DFT results

- perovskite FeO3Ti (space group Pnma, No. 62), (100) biaxial strain, ε = +2%: SevenNet-l3i5 (machine-learned potential) (remark: not the ground state) strain energy 6.706 meV per atom, mean biaxial stress (tension positive) 5.165 GPa
- hieratite (potassium fluorosilicate), under uniaxial strain of +1.6% in the [001] direction: PET-OMat-S (machine-learned potential) strain energy 0.273 meV per atom, stress along the uniaxial loading direction (positive for tension) 0.351 GPa
- In2Al2PAs3 (space group R3m), -2.4% biaxial strain in the (11-20) plane, other dimensions held: CHGNet 0.3.0 (machine-learned potential) strain energy 8.240 meV per atom, mean biaxial stress (tension positive) -2.786 GPa
- magnesium metasilicate (space group R32, No. 155), +2.4% uniaxial deformation along [1-100], cell otherwise fixed: rigid-ion Morse (force field) strain energy 5.087 meV per atom, stress along the uniaxial loading direction (positive for tension) 7.153 GPa
- ordered Si0.5Sn0.5 (space group Cm, No. 8), (010) biaxial strain, ε = -1%: PET-OMAD-S (machine-learned potential) strain energy 1.837 meV per atom, mean biaxial stress (tension positive) -1.071 GPa
- Ga5As4Sb (space group R3m), -2.4% uniaxial strain along [0001]: PET-OMat-S (machine-learned potential) strain energy 4.985 meV per atom, stress along the uniaxial loading direction (positive for tension) -2.606 GPa
- CoMgO6Ti2 (space group R3, No. 146), +3.6% uniaxial deformation along [1-100], cell otherwise fixed: PBE (remark: doubtful) strain energy 11.41 meV per atom
- HfZr3N4 (space group P4/mmm), -1.2% biaxial strain in the (001) plane: PBE (remark: doubtful) strain energy 6.828 meV per atom
- CoNbS4, sheet, +1.5% uniaxial strain along a shortest lattice vector, other dimensions held: PBE strain energy 1.815 meV per atom, uniaxial stress (tension positive) 1.449 N/m
- BiSeTeTl (space group R3m, No. 160), (0001) biaxial strain, ε = -2%: PBEsol strain energy 4.817 meV per atom, mean biaxial stress (tension positive) -1.240 GPa
- MnCoPdNi (space group Pmm2), -1% biaxial strain in the (001) plane: MACE-MPA-0 (machine-learned potential) strain energy 2.641 meV per atom, mean biaxial stress (tension positive) -3.283 GPa
- 2H-tungsten diselenide, +4.5% biaxial strain parallel to (0001), zero out-of-plane strain: PET-OMAD-S+D3(BJ) (machine-learned potential) strain energy 58.54 meV per atom, mean biaxial stress (tension positive) 10.05 GPa
- IPPd8 (space group P-4, No. 81), under uniaxial strain of +2% in the [110] direction: PET-MAD-S 1.6 (machine-learned potential) strain energy 2.161 meV per atom, stress along the uniaxial loading direction (positive for tension) 2.128 GPa
- Sn2GePb (space group P3m1), -1% uniaxial strain along [0001]: rev-vdW-DF2 (remark: doubtful) strain energy 0.683 meV per atom
- scandia (space group R-3c, No. 167), +2% uniaxial deformation along [0001], cell otherwise fixed: CHGNet 0.3.0 (machine-learned potential) strain energy 3.015 meV per atom, stress along the uniaxial loading direction (positive for tension) 4.070 GPa
- cubic Laves phase LaNi2, (110) biaxial strain, ε = +1%: PET-OMat-S (machine-learned potential) strain energy 1.278 meV per atom, mean biaxial stress (tension positive) 1.242 GPa
- spinel magnesium gallate (space group Fd-3m, No. 227), (001) biaxial strain, ε = -1%: PBE strain energy 1.286 meV per atom, mean biaxial stress (tension positive) -1.908 GPa
- Ge2O8SiSn (space group Immm, No. 71), under uniaxial strain of +3% in the [001] direction: rigid-ion Morse (force field) strain energy 9.403 meV per atom, stress along the uniaxial loading direction (positive for tension) 9.905 GPa
- Se2S (space group C2), -3% biaxial strain in the (001) plane, other dimensions held: PET-OMAD-S+D3(BJ) (machine-learned potential) (remark: doubtful: it relaxed to a cell whose proportions differ from the given one's by over 8%) strain energy 8.306 meV per atom, mean biaxial stress (tension positive) -2.369 GPa
- B2InN7Sc4 (space group Cm, No. 8), (001) biaxial strain, ε = -0.5%: SevenNet-0 (machine-learned potential) strain energy 0.389 meV per atom, mean biaxial stress (tension positive) -1.033 GPa
- ordered GeS0.5Se0.5 (space group Pmn21, No. 31), +1.2% shear, axes [100] and [001]: rVV10 strain energy 0.358 meV per atom, stress in shear 0.408 GPa
- BiIn2SbTe6, sheet, uniaxial ε = +2% along the shortest lattice translation: MACE-MPA-0 (machine-learned potential) strain energy 1.575 meV per atom, uniaxial stress (tension positive) 0.097 N/m
- CaCdGeP2 (space group P63mc, No. 186), +2% uniaxial deformation along [11-20], cell otherwise fixed: PBE strain energy 2.709 meV per atom, stress along the uniaxial loading direction (positive for tension) 1.769 GPa
- O7Sc2SiTi (space group Cm, No. 8), -3.6% biaxial strain parallel to (001), zero out-of-plane strain: PET-MAD-S 1.6 (machine-learned potential) strain energy 36.85 meV per atom, mean biaxial stress (tension positive) -14.38 GPa